DFT results

crystal & space group & system & functional & energy gap from paramagnetic DMFT [eV] & DMFT long-time local moment along one axis in the paramagnetic state, maximum over sites [μB] & max. local √⟨m_z²⟩ (DMFT) [μB] \\
\hline
Y$_{12}$Fe$_{2}$Ru$_{3}$Pb & #71 & double counting: fixed, bands: r2scan, kelvin: 600 & r²SCAN+DMFT at 600 K with a fixed double counting, paramagnetic & 0.0 & 0.86 & 1.92 \\